r²SCAN+rVV10 run on orthorhombic BiSc3Te2 in Immm finished: crystallographic density D_x = 6.45 g/cm3, decomposition energy ΔE_d (compound minus competing phases) = 49 meV atom⁻¹, cohesive energy E_c = 4.52 eV/atom, D(E_F) = 0.62 per eV per atom
r²SCAN run on monoclinic LaAuO2 in P2_1/m finished: calculated smallest valence-to-conduction band separation at the same k-point = 2.89 eV
r²SCANh run on cubic La3In5O12 in Ia-3d finished: calculated smallest valence-to-conduction band separation at the same k-point = 3.56 eV, calculated fundamental gap including spin–orbit effects = 3.55 eV, crystallographic density D_x = 6.62 g/cm3, decomposition energy ΔE_d (compound minus competing phases) = 47 meV atom⁻¹
r²SCAN+rVV10 run on orthorhombic Ca6Zn2In in Immm finished: formation enthalpy = -0.3 eV/atom
r²SCAN run on tetragonal SrMgIn3 in I-4m2 finished: incompressibility = 42 GPa
r²SCAN run on trigonal Ti6ON2 in P-31m finished: r2SCAN electron-phonon resistivity at 300 K in the lowest-resistivity direction, including any SOC correction = 35.51 micro-ohm cm
Boltzmann equation in r²SCAN run on orthorhombic FeB2 in Pnma, temperature: 300, grain: 100 finished: isotropic average of the lattice thermal conductivity tensor at 300 K (Boltzmann transport, r2SCAN meta-GGA) = 53.06 W/mK, minimum over directions of the lattice thermal conductivity κ_l at 300 K from r2SCAN Boltzmann transport = 50.56 W/mK, max/min LTC anisotropy at 300 K (DFT-r2SCAN + BTE) = 1.13, mean relative phonon linewidth at 300 K (BTE, r2SCAN) = 0.41 %, wave-like tunneling fraction of the lattice thermal conductivity at 300 K from the Boltzmann transport equation with r2SCAN = 0.40 %, direction-averaged κ_L (r2SCAN, phonon BTE, 300 K, grain size 100 nm) = 27.28 W/mK
TASK run on Mg2HgTe3 in Cc finished: calculated band gap = 2.4 eV